NiPd2Cu3 (space group P4/mmm, no. 123); r²SCAN+SOC; magnetic anisotropy constant -0.52 MJ/m³; magnetic anisotropy energy -0.24 meV per magnetic atom
LaPdZnGe2 (space group I-4m2, no. 119); r²SCAN; elastic constant (C44) 33.8 GPa
Ti2WAu (space group P4/mmm, no. 123); r²SCAN; field gradient Vzz (Au) -25.9 ×10²¹ V/m²; field gradient's asymmetry (Au) 0.00; quadrupole coupling size (Au) 343 MHz; highest NQR line (Au) 172 MHz
MnMoTeO6 (space group P21212); r²SCAN+SOC; magnetic anisotropy constant 0.017 MJ/m³
Fe4AgAl5 (space group P4/mmm, no. 123); r²SCAN+SOC; magnetic anisotropy constant 0.31 MJ/m³; magnetic anisotropy energy 0.062 meV per magnetic atom
Cu4SiP8 (space group I4_1/a, no. 88), P vacancy (V_P), site 16f at 0.15 0.48 0.1; HSE; transition level above valence band (-1/-2) 1.35 eV; transition level below conduction band (-1/-2) 0.57 eV; transition level above valence band (-2/-3) 1.60 eV; transition level below conduction band (-2/-3) 0.32 eV
Bi2WO4(TeO3)2 (space group C2/c), Bi on Te's site, in the growth that favours it most; r²SCAN+rVV10 with HSE06 band edges; formation energy with Fermi level in mid gap 0.66 eV
CoIr5Ga4 (space group P4/mmm, no. 123); r²SCAN; electrons per atom (filled shells, Co 3d) 7.6; band centre from the Fermi level (filled shells, Co 3d) -2.53 eV; electrons per atom (filled shells, Ir 5d) 8.1; band centre from the Fermi level (filled shells, Ir 5d) -3.47 eV; electrons per atom (filled shells, Ga 4s) 1.0; band centre from the Fermi level (filled shells, Ga 4s) -8.62 eV
Ti2NbIr (space group Ama2, no. 40), 193Ir Mössbauer effect; r²SCAN; quadrupole splitting (Ir) 0.51 mm/s; field gradient Vzz (Ir) 2.92 ×10²¹ V/m²; field gradient's asymmetry (Ir) 0.93
HfTi2Pd2 (space group I4/mmm, no. 139); r²SCAN; universal anisotropy index 0.52
Sr2IrNbO6 (space group C2/m, no. 12); r²SCAN; quadrupole coupling size (Ir) 12.6 MHz; highest NQR line (Ir) 6.45 MHz
Eu2CdAs2 (space group Cmc2_1, no. 36); r²SCAN+U; Curie Weiss temperature 4.3 K
FeRh6Ir (space group P4/mmm); r²SCAN+SOC; magnetic anisotropy constant -1.08 MJ/m³; magnetic anisotropy energy -0.74 meV per magnetic atom
Cs2LiNpCl6 (space group Fm-3m, no. 225); r²SCAN+rVV10; energy of formation -2.41 eV/atom
SrAu4As2 (space group P4_2/mnm, no. 136); r²SCAN; field gradient Vzz (Au) -8.58 ×10²¹ V/m²; field gradient's asymmetry (Au) 0.45
PtAuSbO6 (space group C2/c, no. 15); r²SCAN shifted to the HSE06 gap; computed onset above band gap 0.09 eV; onset of direct absorption at 10 per μm 2.08 eV; direct absorption at 589 nm 12 per μm; efficiency of an ideal solar cell 0.5 μm thick by direct absorption 30.2 %
B19 TiPt (space group Pmma); PBE0; energy of formation -1.04 eV/atom
Au2BiSb (space group R-3m, no. 166), 197Au Mössbauer effect; r²SCAN+rVV10; quadrupole splitting (Au) 0.10 mm/s; field gradient Vzz (Au) 0.90 ×10²¹ V/m²; field gradient's asymmetry (Au) 0.00
LaSbOTe2 (space group P4/nmm, no. 129); r²SCAN+rVV10; daylight through a 10 nm film 41 %
film of Ti (0001) on SiO2 (101) (α-cristobalite structure); r²SCAN+rVV10 with HSE06 band edges; electron barrier 2.48 eV; vs expt.: Ti on SiO2 (amorphous): Schottky barrier for electrons 2.7 eV (film, metal-SiO2-Si(100) tunnel diodes, oxide 2-4 nm, mean value, C-V curves)
Bi4Si3O12 (110) with a cubic LaAlO3 (110) overlayer; r²SCAN+rVV10 with HSE06 band edges (remark: this method missed its lab check); conduction offset (film less substrate) 0.42 eV
CoIr (space group Pmma, no. 51); r²SCAN; field gradient Vzz (Ir) -8.45 ×10²¹ V/m²; field gradient's asymmetry (Ir) 0.53
zirconium(IV) selenide (space group P6_3mc, no. 186); r²SCAN+SOC (remark: The undoped crystal's own electrons and holes change the coefficient by 10 μV/K or more up to 10¹⁸ per cm³ at 600 K and up to 10¹⁹ at 900 K, and the second set's often at heavier doping and lower temperature too. Those values hang on the gap, and on giving electrons and holes the same relaxation time. r2SCAN usually makes a gap too narrow. HSE06 gives these bands a gap of 0.92 eV); undoped Seebeck coefficient with scattering by density of states (300 K) 931 μV/K
GaMo4Se8 (space group F-43m); r²SCAN; electrons per atom (filled shells, Ga 4s) 1.1; band centre from the valence band top (filled shells, Ga 4s) -7.66 eV; electrons per atom (filled shells, Ga 4p) 1.7; electrons per atom (filled shells, Mo 4d) 5.2; band centre from the valence band top (filled shells, Mo 4d) -2.42 eV; electrons per atom (filled shells, Se 4p) 4.3